{"compound": "non-crystalline InGaZnO4", "system": "In atom (bonded to 6 O; 3.22 Å from the defect) at interstitial H (charge -1; as a hydroxyl; nearest metals Ga at 2.4 Å, Ga at 2.4 Å, Zn at 2.6 Å, Zn at 3.1 Å and Zn at 3.1 Å)", "method": "r²SCAN", "remark": "not checked against measurements; a learned potential made the glass; metals trap two of the electrons, and in HSE06 such forms are almost never as stable as charge +1; includes a lasting rearrangement of the glass; without the cell's charged background, about 0.2 eV higher per unit of positive charge; with the core hole its sign may differ", "In 1s binding energy shift in the initial-state approximation, relative to the In mean in the pristine film [eV]": 0.07, "change in the atom's initial-state In 1s binding energy on introducing the defect [eV]": 0.03}
{"compound": "(benzene)(1,3-cyclohexadiene)ruthenium adsorbed on bare Mo(110)", "system": "coverage 0.89 per nm², intact", "method": "rev-vdW-DF2", "remark": "the same calculation in r2SCAN+rVV10 missed its lab check; partly dissociated, with a bond stretched by over 18%", "electronic adsorption energy ΔE_ads, exothermic negative [eV]": -3.33}
{"compound": "gas-phase reaction SiF4(NCMe) → SiF4 + MeCN", "system": "NCMe: acetonitrile", "method": "PBE0-D3(BJ)", "remark": "not checked against measurements; a ligand is only loosely held", "BDE at 298 K [kJ mol⁻¹]": 11.0, "entropy of reaction at 298 K and 1 bar [J/(mol K)]": 104}
{"compound": "gas-phase reaction La(NEtMe)3 + H2O → La(NEtMe)2(OH) + HNEtMe", "method": "ωB97M(2)//ωB97M-V", "remark": "not checked against measurements; the saddle lies below the separated products; the reactants first form a complex; the barrier from the reactants' complex may be much higher", "single-step enthalpy barrier at 298 K from separated reactants [kJ mol⁻¹]": -79.7}
{"compound": "RuCp2 adsorbed on GaN(0001), with NH2 on three in four of the top Ga atoms and NH3 on the rest", "system": "molecular adsorbate, areal density 0.95 nm⁻²", "method": "ωB97M-V//r²SCAN+rVV10", "remark": "not checked against measurements; the slab has an unscreened polarization field", "electronic adsorption energy ΔE_ads, exothermic negative [eV]": -0.59}
{"compound": "β-Si3N4(0001) with 6.0 NH2 and 6.0 NH per nm²", "system": "etch step (*N)2SiF2 + HCOOH(g) → (*N)SiF2(OCHO) + *NH (HCOOH breaking the Si-N back bond; once the site has reacted with 1 HF; the site also has a dative bond to *NH2), 1.50 nm² cell", "method": "r²SCAN+rVV10", "remark": "other bonds change too", "ZPE correction to the reaction energy (separated reactants → product) [eV]": 0.02}
{"compound": "uncovered (111) face of iridium", "system": "surface Ir atom (bonded to 9 Ir, and to C and Al of the adsorbate; 0.2 Å above the adsorbate-free surface's top heavy atom) beside intact adsorbed AlMe2Cl, adsorption density 0.98 nm⁻²", "method": "r²SCAN ΔSCF on r²SCAN+rVV10 geometries", "remark": "its lab check passed, but had no case like this; partly dissociated, with a bond stretched by over 18%", "Ir 4f7/2 binding energy (referenced to the Fermi level, calibrated to one measured line) [eV]": 60.55, "binding energy offset of the iridium 4f7/2 photoemission peak from the substrate's own peak [eV]": -0.26, "Ir 4f7/2 core-level shift excluding final-state screening, relative to the same line of the substrate [eV]": -0.45, "core-hole screening contribution to the Ir 4f7/2 BE shift relative to the substrate signal [eV]": 0.19}
{"compound": "gas-phase DEA channel C2H3 + e⁻ → CH2 + CH⁻", "system": "parent molecule: vinyl radical", "method": "ωB97M-V//ωB97X-D3(BJ)", "remark": "not checked against measurements", "thermochemical threshold at 0 K [eV]": 5.81}
{"compound": "one F atom on free-standing pristine monolayer h-BN", "system": "where it lands", "method": "r²SCAN+rVV10", "calculated band gap at Γ for a periodic sheet of 72 atoms [eV]": 0.050}
{"compound": "B2 NiAl", "space_group": "Pm-3m", "system": "Sb on Al's site", "method": "RPBE", "remark": "not checked against measurements", "one third of the trace of the isotropic elastic dipole tensor, Tr(P)/3 (positive if the defect expands the lattice) [eV]": 7.9}
{"compound": "CaSi2 (calcium silicide)", "space_group": "#166", "system": "migration of a lattice Si atom into a neighboring V_Si site, 2.43 Å hop between symmetry-equivalent Si sites (Wyckoff 6c, shortest bond Si–Si 2.43 Å), jump vector (-0.33, 0.33, -0.03) in fractional coordinates", "method": "LAK + a wind-force scattering model", "remark": "the same calculation in r2SCAN missed its lab check; the scattering model may not suit this case; may be far off, as the crystal has few carriers", "wind effective valence times resistivity, K, with the current parallel to the atomic jump (negative sign for a wind force along the electron flow) [μΩ-cm]": -193}
{"compound": "polar orthorhombic Hf0.5Zr0.5O2 (space group 29) with a cation-site Ce fraction of 12.5%", "system": "biaxially strained (+2%) (111) film, one Hf14Zr14Ce4O64 special quasi-random supercell, monodomain state, direction 1 the long axis and direction 3 the polar axis, with P measured from fluorite", "method": "r²SCAN+rVV10", "remark": "not checked against measurements", "C44 [GPa]": 79, "C55 [GPa]": 64, "C66 [GPa]": 99}
{"compound": "dissociative ionization of gas-phase SiHBrI2 by electron impact to give SiHBrI⁺ + I + 2e⁻", "method": "ωB97M-V//ωB97X-D3(BJ)", "remark": "not checked against measurements", "thermochemical threshold at 0 K [eV]": 10.42}
{"compound": "the reaction Ru(Me-amd)2(CO)2(g) + 10 H2O(g) → Ru(s) + 6 CO2(g) + 4 HCN(g) + 17 H2(g)", "system": "Me-amd: N,N'-dimethylacetamidinate", "method": "ωB97M-V with measured sublimation enthalpies", "remark": "this method missed its lab check", "ΔH_298K for the reaction [eV]": 9.16}
{"compound": "an O vacancy holding one H in amorphous Ga-Zn oxide (Ga:Zn = 1:5)", "system": "mean over 6 sites with 1 Ga + 3 Zn around the site, Fermi level at the conduction band minimum, against ½O2 and ½H2", "method": "HSE06", "remark": "a learned potential made the glass; not checked against measurements", "E_form, charge state +1 [eV]": 3.19}
{"compound": "monoclinic HfO2", "space_group": "#14", "system": "yttrium–vacancy complex (YHf–VO), charge 0, spin 1/2, on the O site with 3 Hf at a mean 2.08 Å, about C1 symmetry, nucleus: O with 2 Hf at 2.02 to 2.04 Å and 1 Y at 2.23 Å, 3.68 Å from the atom with the most spin", "method": "HSE06", "isotropic part of the ¹⁷O hyperfine tensor [MHz]": -6.45, "b(¹⁷O) in A∥ = a + 2b [MHz]": -1.85, "¹⁷O quadrupolar coupling constant CQ [MHz]": 1.36, "quadrupolar asymmetry parameter ηQ": 0.42, "spin density integrated over the atom's Voronoi cell [electrons]": 0.029, "s-orbital spin population in the atom's PAW sphere [electrons]": 0.001}
{"compound": "atomic F adsorbed on bare Ni(111)", "system": "coverage 1.20 per nm²", "method": "vdW-DF2", "remark": "the same calculation in r2SCAN+rVV10 missed its lab check", "electronic adsorption energy ΔE_ads, exothermic negative [eV]": -3.95, "adsorption energy E_ads, with ½ E(F2) as the adsorbate reference [eV]": -3.04}
{"compound": "bare α-quartz SiO2(0001), closed by siloxane bridges", "system": "gain peak (mostly the symmetric C-H stretch of CH3 bonded to C) in the infrared difference spectrum (after less before, reacting groups only, field normal to the surface, 20 cm-1 line width) of the step Hf(NEtMe)4 → Hf(NEtMe)3* + NEtMe*, 1.4 nm² cell", "method": "r²SCAN+rVV10", "remark": "such values missed their lab check in r2SCAN+rVV10; the product may have lower forms", "harmonic wavenumber [1/cm]": 3014}
{"compound": "gaseous SiCl3(OCH2CF3)⁻", "system": "doublet, anion of: trichloro(2,2,2-trifluoroethoxy)silane", "method": "ωB97X-D3(BJ)", "Hirshfeld charge of the silicon atom [e]": 0.22, "min. signed Hirshfeld charge on one Cl atom [e]": -0.34, "highest net charge on an individual chlorine atom from Hirshfeld population analysis [e]": -0.23, "Hirshfeld charge on the 2,2,2-trifluoroethoxo ligand [e]": -0.33, "Hirshfeld spin population on the Si atom": 0.54, "minimum Cl atomic spin population (Hirshfeld)": 0.06}
{"compound": "hydrogenated amorphous SiC with 42 atomic percent hydrogen (simulated as Si40C44H60)", "system": "one H2 molecule, lowest-energy interstitial site of one cell, centre 2.15 Å from the nearest pristine host atom, shortest nonbonded contact H···H 2.08 Å", "method": "rev-vdW-DF2 on r²SCAN+rVV10 geometries", "remark": "not checked against measurements; the glass is a bond-switching model", "binding energy of the dissolved species in the host (free gas as zero, negative if bound) [eV]": -0.01}
{"compound": "4H-SiC", "space_group": "#186", "system": "phosphorus–vacancy complex (PSi–VC), 4H polytype, charge -1, on the C site with 4 Si at 1.89 Å and the Si site with 4 C at 1.89 to 1.90 Å, atom: Si with 3 C at 1.96 to 2.10 Å and 2 Si at 2.51 to 2.53 Å, 1.4 Å from the defect", "method": "HSE06 ΔSCF on r²SCAN geometries", "remark": "such values missed their lab check; the frozen core may make Si's shifts 10 to 20% too large", "Si 2p core-level shift relative to the same site in the perfect crystal [eV]": -0.70, "ΔEB(Si 2p) relative to the perfect-crystal Si site average [eV]": -0.68}
{"compound": "H2O adsorption on clean P4_2/mnm GeO2(110)", "system": "molecular adsorbate, areal density 0.93 nm⁻²", "method": "RPBE-D3//r²SCAN+rVV10", "remark": "depends on the slab's thickness", "electronic adsorption energy ΔE_ads, exothermic negative [eV]": -1.02}
{"compound": "the gas-phase reaction Mg(OEt)2 → MgH(OEt) + MeCHO", "method": "ωB97M(2)//PBE0-D3(BJ)", "remark": "not checked against measurements", "enthalpy change of the reaction at 298 K [kJ mol⁻¹]": 162.7}
{"compound": "AlN", "space_group": "P63mc", "system": "wurtzite structure, in hydrostatic tension", "method": "RPBE", "σ_hyd (tensile, mean linear strain 0.8%) [GPa]": 4.25, "σ_hyd (tensile, mean linear strain 2%) [GPa]": 9.83, "σ_hyd (tensile, mean linear strain 4%) [GPa]": 17.3, "σ_hyd (tensile, mean linear strain 6%) [GPa]": 22.9, "σ_hyd (tensile, mean linear strain 8%) [GPa]": 27.0, "σ_hyd (tensile, mean linear strain 10%) [GPa]": 29.8}
{"compound": "MgO", "space_group": "Fm-3m", "system": "vacancy of Mg next to a vacancy of O, charge +1, spin 1/2, about C4v symmetry, nucleus: O with 6 Mg at 2.08 to 2.14 Å, 2.95 Å from the atom with the most spin, mean of 4 alike", "method": "DD-PBE0 on HSE06 geometries", "isotropic part of the ¹⁷O hyperfine tensor [MHz]": -2.61, "b(¹⁷O) in A∥ = a + 2b [MHz]": -4.16, "¹⁷O quadrupolar coupling constant CQ [MHz]": -0.68, "spin density integrated over the atom's Voronoi cell [electrons]": 0.022}
{"compound": "m-ZrO2", "system": "migration of the zinc interstitial, path: the lowest for long-range travel within one plane, charge +2", "method": "r²SCAN", "remark": "not checked against measurements", "migration energy ΔEm [eV]": 2.11}
{"compound": "gas-phase reaction Sc(OEt)3 + NH3 → Sc(NH2)(OEt)2 + EtOH", "method": "r²SCAN-D4//PBE0-D3(BJ)", "remark": "not checked against measurements", "enthalpy change of the reaction at 298 K [kJ mol⁻¹]": 75.3}
{"compound": "amorphous In-Ga-Zn-O (In:Ga:Zn = 2:1:1)", "system": "In atom (bonded to 6 O; 3.39 Å from the defect) at interstitial H (charge -1; as a hydroxyl; nearest metals In at 2.7 Å, In at 2.8 Å, In at 2.9 Å, Ga at 2.9 Å and Ga at 2.9 Å)", "method": "HSE06 on r²SCAN geometries", "remark": "such values missed their lab check, which had only other elements; a learned potential made the glass; metals trap two of the electrons, and in HSE06 such forms are almost never as stable as charge +1; includes a lasting rearrangement of the glass; the sign means little, as η is near 1", "¹¹⁵In nuclear quadrupole coupling constant (C_Q) [MHz]": -161}
{"compound": "HCl adsorbate on a clean bixbyite Y2O3(111) slab", "system": "coverage 0.52 per nm², reacted: split into Cl (on Y) and H (on O), 1 Cl-H bond opened", "method": "rev-vdW-DF2//r²SCAN+rVV10", "remark": "not checked against measurements; other products may be lower", "reactive adsorption energy E_ads vs. gas-phase adsorbate (more negative = stronger binding) [eV]": -3.20}
{"compound": "MoO(NH2)Cl4* → MoO(HCl)(NH)Cl3* on the Mo/N-terminated β-Mo2N(001) surface", "method": "rev-vdW-DF2", "remark": "this method missed its lab check", "Ea from the adsorbed reactant [eV]": 1.77}
{"compound": "ZnEt2 adsorbed on Si0.5Ge0.5(100)-(2×1), with one H on each dimer atom", "system": "coverage 0.82 per nm², reacted: split into ZnC2H5 (on Ge) and C2H5 (on Si), 1 Zn-C bond opened", "method": "HSE06-D3//r²SCAN+rVV10", "remark": "not checked against measurements; one random arrangement of the alloy; other products may be lower", "reactive adsorption energy E_ads vs. gas-phase adsorbate (more negative = stronger binding) [eV]": -1.14}
{"compound": "clean Mo(110) vs. amorphous SiO2 with 4.1 OH/nm²", "system": "initial uptake of dichlorobis(cyclopentadienyl)hafnium with no inhibitor, precursor supplied at 10 Pa", "method": "transition-state theory on r²SCAN+rVV10 (no better than guessing on published processes)", "remark": "this method missed its lab check on sticking probabilities; first steps on ideal surfaces, not a film's selectivity; one patch of a glass that a learned potential made; the limits are for a further step that takes 1 s or no time; the reference surface relaxed to a lower form; the slab has a lower form; this approach missed its lab check on selectivity; uptake on Mo(110) may be too high; uptake on SiO2 may be too low", "lower limit of log_10[R_uptake(Mo(110))/R_uptake(SiO2)] at 150 °C": 0.0, "upper bound of log_10(r_Mo(110)/r_SiO2), r = uptake rate, at 150 °C": 2.0}